{"formula": "a free-standing (-111) film of 6 cation layers cut from monoclinic (P21/c) ZrO2", "case": "bare, doped with 2 In for Zr and 1 O vacancy per 44 Å² cell, dopants in the middle layers", "xc": "LDA on r²SCAN+rVV10 geometries", "remark": "not checked against measurements", "solution energy (taking up bixbyite In2O3 and giving off monoclinic ZrO2) [eV per In]": 1.051, "magnitude of the change on doping in the vacuum-level step [eV]": 0.12}
{"formula": "unsupported (101) nanosheet comprising 6 cationic layers of t-Hf0.5Zr0.5O2 (P42/nmc)", "case": "indexed on a 3.6 × 3.6 × 5.2 Å cell, Hf and Zr in alternate planes, bare, doped with 2 In for Hf and 1 O vacancy per 45 Å² cell, dopants in the middle layers", "xc": "r²SCAN on r²SCAN+rVV10 geometries", "remark": "not checked against measurements; the doped film is only metastable; includes a rearrangement of a face", "solution energy (taking up bixbyite In2O3 and giving off monoclinic HfO2) [eV per In]": 0.528, "magnitude of the change on doping in the vacuum-level step [eV]": 0.33}